Calculated properties

LAK on r2SCAN geometries run on a-InGaZnO₄, Ga atom (bonded to 5 O; 3.93 Å from the defect) at an O vacancy (charge +2; the missing O was bonded to 1 Ga and 3 Zn; nearest metals Zn at 2.1 Å, Zn at 2.6 Å, Zn at 2.7 Å, Ga at 2.9 Å and In at 3.5 Å) (remark: such values missed their lab check; a learned potential made the glass) finished: ⁷¹Ga quadrupolar coupling constant C_Q = -13.9 MHz
LAK on r2SCAN geometries run on amorphous Ga2O3, Ga atom (bonded to 5 O; 3.98 Å from the defect) at interstitial H (charge -1; as a hydroxyl; nearest metals Ga at 2.4 Å, Ga at 2.7 Å, Ga at 3.6 Å, Ga at 3.7 Å and Ga at 3.7 Å) (remark: such values missed their lab check; a learned potential made the glass; metals trap two of the electrons, and in HSE06 such forms are almost never as stable as charge +1) finished: ⁷¹Ga quadrupolar coupling constant C_Q = 16.6 MHz
r2SCAN with semicore states run on a-InGaZnO (In:Ga:Zn = 3:1:2), Ga atom (bonded to 4 O at 1.81 to 1.88 Å) (the lower in coupling of 2 such), defect-free, melt-quenched sample 7 (remark: such values missed their lab check; a learned potential made the glass) finished: ⁷¹Ga quadrupolar coupling constant C_Q = 12.8 MHz
r²SCAN run on amorphous In-Ga-O with In:Ga = 1:1, Ga atom (bonded to 4 O; to 5 O without the defect; 2.16 Å from the defect) at an O vacancy holding two H (charge +2; as one H on metal and a hydroxyl; the missing O was bonded to 1 In and 2 Ga; nearest metals In at 2.0 Å, Ga at 2.2 Å, Ga at 2.2 Å, Ga at 3.2 Å and In at 3.3 Å) (remark: such values missed their lab check; a learned potential made the glass; the structure isn't a minimum in HSE06) finished: ⁷¹Ga quadrupolar coupling constant C_Q = 28.6 MHz, quadrupolar asymmetry parameter ηQ = 0.68
LAK on r2SCAN geometries run on a-InGaZnO (In:Ga:Zn = 1:2:1), Ga atom (bonded to 4 O; 3.69 Å from the defect) at an O vacancy holding one H (charge -1; as H on metal; the missing O was bonded to 3 In and 1 Ga; nearest metals Ga at 2.3 Å, In at 2.3 Å, In at 2.4 Å, In at 2.5 Å and Zn at 3.1 Å) (remark: such values missed their lab check; a learned potential made the glass; it may ionize in a larger cell; metals trap two of the electrons, and in HSE06 such forms are almost never as stable as charge +1; includes a lasting rearrangement of the glass) finished: ⁷¹Ga quadrupolar coupling constant C_Q = 16.3 MHz
r²SCAN run on amorphous In-Ga oxide (In:Ga = 1:5), Ga atom (bonded to 5 O; 3.88 Å from the defect) at an O vacancy (charge +2; the missing O was bonded to 3 Ga; nearest metals Ga at 2.0 Å, Ga at 2.1 Å, Ga at 2.5 Å, In at 3.0 Å and Ga at 3.3 Å) (remark: such values missed their lab check; a learned potential made the glass) finished: ⁷¹Ga quadrupolar coupling constant C_Q = -14.7 MHz, quadrupolar asymmetry parameter ηQ = 0.71
r²SCAN run on a-InGaZnO (In:Ga:Zn = 1:3:2), Ga atom (with a share of the trapped electrons; neighbours O at 1.89, 1.92 and 1.94 Å; nearest metal Zn at 2.38 Å; 3.25 Å from the defect) at interstitial H (charge -1; as a hydroxyl; nearest metals Zn at 2.4 Å, Zn at 2.5 Å, Ga at 2.5 Å, Zn at 2.8 Å and In at 3.1 Å) (remark: such values missed their lab check; a learned potential made the glass; metals trap two of the electrons, and in HSE06 such forms are almost never as stable as charge +1; includes a lasting rearrangement of the glass) finished: ⁷¹Ga quadrupolar coupling constant C_Q = -30.9 MHz, quadrupolar asymmetry parameter ηQ = 0.16